First-principles data

PBEsol ΔSCF on r²SCAN geometries gives the V_O–Y_Hf center in monoclinic HfO2 [P21/c] (charge +1, on the O site with 3 Hf at 2.04 to 2.14 Å, atom: O with 2 Hf at 1.99 to 2.09 Å and 1 Y at 2.24 Å, 2.2 Å from the defect) (remark: such values missed their lab check) an O 1s XPS chemical shift vs. the equivalent site in the defect-free crystal of 0.18 eV and an O 1s core-level binding energy shift relative to the average over O sites in the perfect crystal of -0.06 eV.